DFT results

Formula; Case; Theory; Remark; Result
Hf3Rh5 on InP(001); -; r2SCAN with HSE06 band edges; this method failed its lab check; "electron Schottky barrier 0.34 eV; hole Schottky barrier 1.00 eV"
Si-site N at the interface of TiSi2(111) (C54 structure) with silicon (001); 1.12×10¹⁴/cm²; r2SCAN; "another sort of site lies lower; an idealized interface; this method failed its lab check"; "electron injection barrier at the contact 0.42 eV; p-type Schottky barrier height 0.36 eV"
AlN(0001)–ScPt interface; -; r2SCAN with HSE06 band edges; this method failed its lab check; "electron Schottky barrier 2.55 eV; hole Schottky barrier 3.06 eV"
Si(111)–Rh2Si interface, with B segregated at the interface; -; r2SCAN with HSE06 band edges; this method failed its lab check; "electron Schottky barrier 0.77 eV; hole Schottky barrier 0.35 eV"
Te_Si at the Sc3Si5(11-20)/Si(001) interface; 1.12×10¹⁴/cm²; r2SCAN; "a lone dopant may differ; an idealized interface; this method failed its lab check"; "electron injection barrier at the contact 0.08 eV; p-type Schottky barrier height 0.69 eV"
YOF(0001) with a TaSb2(10-1) overlayer; -; r2SCAN+rVV10 with HSE06 band edges; this method failed a lab check: a barrier's change between two metals on one substrate; "electron Schottky barrier 4.03 eV; hole Schottky barrier 2.63 eV"
CuInO2(01-12) with a NiB(111) overlayer; -; r2SCAN+rVV10 with HSE06 band edges; this method failed a lab check: a barrier's change between two metals on one substrate; "electron Schottky barrier 0.75 eV; hole Schottky barrier 0.94 eV"
SrTa2O6(100) with a TiAlN2(001) [rock salt (100)] overlayer; -; r2SCAN+rVV10 with HSE06 band edges; this method failed a lab check: a barrier's change between two metals on one substrate; "electron Schottky barrier 0.04 eV; hole Schottky barrier 4.76 eV"